{"formula": "hydroxylated wurtzite ZnO(10-10) (OH_t 3.0 nm⁻², OH_br 3.0 nm⁻², H₂O 3.0 nm⁻²)", "case": "C atom (in C2H5S; bonded to 3 H and C) of reacted EtSH (split into C2H5S (on Zn) and H2O (with OH from the slab, with no bond to the surface)), coverage 0.75 per nm²", "xc": "PBEsol ΔSCF on r2SCAN+rVV10 geometries", "remark": "its lab check passed, but had no case like this; other products may be lower", "core-level C 1s binding energy (from the vacuum level of the adsorbate-free surface, calibrated to one measured line) [eV]": 289.20}
{"formula": "Co", "sg": "P63/mmc", "case": "free-standing 1.19 nm diameter [10-10] nanowire, 46 atoms per repeat", "xc": "RPBE on rescaled PBEsol geometries", "remark": "a lower magnetic state may have been missed", "largest atomic magnetic moment [μB]": 1.94, "lowest atomic magnetic moment (negative if opposed to the largest) [μB]": 1.60, "net sum of the atomic magnetic moments (per 46-atom cell) [μB]": 80.44}
{"formula": "clean Ge(100)-p(2×2) with buckled dimers", "case": "one impact of a neutral 50 eV Ar atom, incident along the normal, aimed at a point 0.1 Å from the middle of the widest gap between the top atoms, on a line that passes 1.88 Å from Ge 1.6 Å below the top and 0.26 Å from Ge 3.0 Å below the top, slab at 0 K, depths below the host's highest atom, negative above it", "xc": "r2SCAN molecular dynamics", "remark": "one trajectory, not a mean", "gain in potential energy (at 28.4 fs) [eV]": 33.24, "gain in potential energy (at 58.1 fs) [eV]": 8.54, "gain in potential energy (at 84.4 fs) [eV]": 21.10, "gain in potential energy (at 122.5 fs) [eV]": 15.37, "gain in potential energy (at 147.9 fs) [eV]": 15.23, "gain in potential energy (at 188.5 fs) [eV]": 13.33}
{"formula": "HfZrO4", "sg": "Pc", "case": "Co on Hf's site, polar orthorhombic phase, Hf and Zr in alternate (001) planes, charge -1, spin 2, about C1 symmetry, nucleus: O with 1 Hf at 2.10 Å, 2 Zr at 2.11 to 2.23 Å and 1 Co at 2.22 Å, 2.22 Å from the atom with the most spin", "xc": "HSE06", "principal ¹⁷O hyperfine value (smallest in size) [MHz]": -5.21, "principal ¹⁷O hyperfine value (middle in size) [MHz]": -5.93, "principal ¹⁷O hyperfine value (largest in size) [MHz]": -16.4, "core-polarization part of the isotropic ¹⁷O hyperfine coupling [MHz]": 2.69}
{"formula": "amorphous ternary oxide containing indium and zinc in a mole ratio of 2 to 1", "case": "In atom (bonded to 6 O; 3.34 Å from the defect) at an O vacancy (charge +2; the missing O was bonded to 1 In and 3 Zn; nearest metals Zn at 1.9 Å, Zn at 2.3 Å, Zn at 2.4 Å, In at 2.5 Å and In at 3.3 Å)", "xc": "r2SCAN", "remark": "not checked against measurements; a learned potential made the glass; without the cell's charged background, about 0.2 eV higher per unit of positive charge; with the core hole its sign may differ", "initial-state In 1s binding-energy shift (relative to its element's mean in the defect-free film) [eV]": -0.17, "initial-state In 1s binding-energy shift (relative to the same atom without the defect) [eV]": 0.00}
{"formula": "the aqueous cleavage of the Ge-Si bond of GeH2-Si on an edge of a ten-atom cage cut from silicon and capped with H, as on a (100) face, with Si elsewhere (a cluster model of SiGe) by water", "case": "3 further explicit waters, in pure water, direct path with no adduct", "xc": "r2SCAN-D4/SMD//B3LYP-D4", "remark": "this method missed its lab check; in ωB97M-V/SMD it lies below a neighboring minimum, so is no barrier from that side", "Gibbs energy of the second transition state relative to the separated reactants (H transfer, 25 °C) [kJ/mol]": 147.8}
{"formula": "amorphous InGaZnO_x (In/Ga/Zn molar ratio 1/4/1)", "case": "O atom (bonded to 3 Ga; 2.85 Å from the defect) at an O vacancy holding one H (charge +1; as H on metal; the missing O was bonded to 1 In and 3 Ga; nearest metals Ga at 1.9 Å, Ga at 2.1 Å, Ga at 2.5 Å, In at 2.5 Å and Ga at 3.2 Å)", "xc": "r2SCAN", "remark": "such values missed their lab check; a learned potential made the glass", "quadrupole coupling C_Q of ¹⁷O [MHz]": 4.67, "field-gradient asymmetry η": 0.35}
{"formula": "reaction Rh(CH2CHCHCH2)(Cp)* + O* → Rh(CH2CHCHCH2)* + cyclo[CH(O)CHCHCHCH]* on Rh(111) precovered with 10.2 O per nm²", "case": "1.57 nm² cell", "xc": "harmonic transition-state theory on r2SCAN+rVV10//rev-vdW-DF2", "remark": "the same calculation in rev-vdW-DF2 missed its lab check on clean surfaces' barriers; an adsorbate's ring lies on the surface, and has nearly left its metal; the barrier may be too high, as the path starts above the reactants' lowest state; the barrier may be too low, as DFT didn't follow the whole path; DFT didn't follow the whole path; the slab's lower magnetic state isn't used; may be too fast, as any rise to the separated fragments isn't counted", "log10 of the forward rate constant in s⁻¹ (200 °C, per site at unit coverages)": -6.1, "log10 of the forward rate constant in s⁻¹ (300 °C, per site at unit coverages)": -2.7, "log10 of the forward rate constant in s⁻¹ (400 °C, per site at unit coverages)": -0.3}
{"formula": "amorphous InGaZnO_x (In/Ga/Zn molar ratio 1/3/6)", "case": "O atom (bonded to 1 Ga and 2 Zn; 2.97 Å from the defect) at an O vacancy holding two H (charge +2; as one H on metal and a hydroxyl; the missing O was bonded to 4 Zn; nearest metals Zn at 1.8 Å, Zn at 2.1 Å, Zn at 2.7 Å, Zn at 2.9 Å and Ga at 3.5 Å)", "xc": "r2SCAN", "remark": "not checked against measurements; a learned potential made the glass; without the cell's charged background, about 0.2 eV higher per unit of positive charge; with the core hole its sign may differ", "initial-state O 1s binding-energy shift (relative to its element's mean in the defect-free film) [eV]": 0.22, "initial-state O 1s binding-energy shift (relative to the same atom without the defect) [eV]": 0.32}
{"formula": "the aqueous equilibrium [Au(C2O4)(H2O)]⁻ ⇌ [Au(C2O4)(OH)]²⁻ + H⁺", "case": "ligand, in any protonation state: oxalate", "xc": "LC-ωPBE-D3(BJ)/SMD//B3LYP-D4 with no outer waters and a literature proton hydration energy", "remark": "the same calculation in ωB97M-V/SMD missed its lab check; the method's mean absolute error on like measurements is 4.1 log units", "pKa at 25 °C": 7.1}
{"formula": "monoclinic HfO₂", "case": "Ta_Hf–Hᵢ pair, charge +1, spin 1/2, about C1 symmetry", "xc": "DD-PBE0 on HSE06 geometries", "remark": "this charge is never the stable one", "net spin on all the H atoms [electrons]": 0.02, "net spin on all the Hf atoms [electrons]": 0.06, "net spin on all the O atoms [electrons]": 0.24, "net spin on all the Ta atoms [electrons]": 0.68}
{"formula": "zinc-blende GaP", "sg": "F-43m", "case": "N_P–v_P pair, charge +1, C1 symmetry, atom: the defect's N, with 4 Ga as neighbours", "xc": "r2SCAN", "on-site force constant (stiffest axis, with all other atoms held) [eV/Å²]": 14.3, "on-site force constant (middle axis, with all other atoms held) [eV/Å²]": 10.4, "on-site force constant (softest axis, with all other atoms held) [eV/Å²]": 9.01}